Calculated properties

With r²SCAN+rVV10, averaged at 300 K, we obtain for CaSiI4 (space group P21/m, No. 11) an average hole effective mass of 2.01 mₑ.